First-principles data

rhombohedral CNZr2 (R-3m), (10-10) face, d_slab = 4.7 Å | PBE | work function Φ: 4.11 eV
MgHgS2 (P4/mmm), (110) surface, 8.1 Å film | r²SCAN | work function Φ: 4.99 eV
HfNbCrN3 (P3m1), (11-20) surface, 9.5 Å film | PBE (remark: doubtful) | work function Φ: 3.52 eV
hexagonal AgAu (P-6m2), (11-20) face, d_slab = 5.7 Å | PBEsol | work function Φ: 4.67 eV